Simulation summary

Formula & Space group & Method & Formation energy [eV/atom] \\
\hline
Ti$_8$ZnC$_4$ & C2/m & DFT-r2SCAN & -0.70 \\